Compound; Space group; Functional; Remark; Enthalpy of formation [eV per atom]; experiment
Mo2Si5C7; R3m; DFT-LDA; doubtful: it includes the strain energy of another functional's geometry; 0.00; -
ordered Cs0.25K0.25Rb0.5CaAs; I4mm; HSE06 hybrid DFT; -; -0.95; -
cesium indium bromide (CsInBr3); Fm-3m; DFT-LDA; doubtful: it includes the strain energy of another functional's geometry; -1.53; -
BaSb2B2O7; R32; HSE06 hybrid DFT; -; -2.20; -
Ta-Mo compound Ta7Mo; R-3m; HSE06 hybrid DFT; doubtful: it includes the strain energy of another functional's geometry; -0.05; -
Sc-Hf-Zr-Co compound Sc2HfZr2Co2; P1; r2SCAN+rVV10; doubtful: it includes the strain energy of another functional's geometry; -0.15; -
vanadium phosphide (VP4); C2/c; MS1; doubtful: it includes the strain energy of another functional's geometry; -0.34; -
ytterbium platinum boride (YbPt2B); P6_222; HSE06 hybrid DFT; doubtful: it includes the strain energy of another functional's geometry; -0.86; -
Hg2Ca3As3P; Cm; PET-OMAD-S (machine-learned potential); -; -0.74; -
ordered AlAs0.75Sb0.25; Cm; r2SCAN meta-GGA; -; -0.51; -
Y-Mn-Au compound YMnAu4; P4/mmm; r2SCAN meta-GGA; -; -0.58; -
ordered AgInS1.5Te0.5; C2; DFT (PBEsol); -; -0.37; -
Zr4NO; I4_1md; WC; doubtful: it includes the strain energy of another functional's geometry; -1.73; -
ordered Ba0.5Sr0.25Ca0.25S; P2/m; r2SCAN-L; doubtful: it includes the strain energy of another functional's geometry; -2.34; -
scandium oxide (Sc5O2); C2/c; HSE06 hybrid DFT; -; -1.70; -
ScAgGe; P-62m; HSE06 hybrid DFT; -; -0.63; -
ordered Rb2Al0.5In0.5Ga2; Imm2; DFT (PBEsol); -; -0.11; -
AuCu; Pm-3m; MACE-MPA-0 (machine-learned potential); -; -0.04; AuCu (phase not stated): formation enthalpy -4.46 kcal/mol, or -0.0967 eV/atom (298.15 K)
La-Ag-Ga compound La6AgGa; I4/mmm; r2SCAN meta-GGA; -; -0.22; -
Ni-Mn-Fe compound Ni4Mn3Fe; I4/mmm; mBEEF; doubtful: it includes the strain energy of another functional's geometry; -0.17; -
AlMgNO; Pca2_1; HSE06 hybrid DFT; -; -2.08; -
Fe-Co-Pt-Ni compound Fe4Co4PtNi; Amm2; HSE06 hybrid DFT; doubtful: it includes the strain energy of another functional's geometry; -0.15; -
Fe-Ni-Ir-Ga compound Fe5Ni4Ir2Ga; P1; PET-OMat-S (machine-learned potential); -; -0.10; -
Ir-Pt compound Ir2Pt; Cmcm; HSE06 hybrid DFT; doubtful: it includes the strain energy of another functional's geometry; 0.08; -